[PBEsol] CdHgTe2 (Cm): energy relative to the Cm order with 39% unlike pairs = 0.122 meV/atom
[LAK] GaAl2N3 (Cm), 44% unlike-species pairs, Cm ordering (remark: doubtful: it includes the strain energy of another functional's geometry): energy relative to the Cm order with 39% unlike pairs = 1.097 meV/atom